Calculated properties

monoclinic HfO2 (space group P21/c), In on Hf's site, net spin 1 μB at charge 0 and 0 μB at charge -1; DD-r²SCAN (remark: the same atoms are lower as another defect); mass-weighted displacement ΔQ between the charge states (0/-1): 3.29 amu^½ Å; largest displacement of an atom between the charge states (0/-1): 0.20 Å